Simulation summary

Task: estimate the r2SCAN result for Ag6BiO8(CO3) (space group Cc).
Answer: B0 122 GPa

Task: estimate the r2SCAN result for NaBa3CaSiS4 (space group I-4).
Answer: B0 39 GPa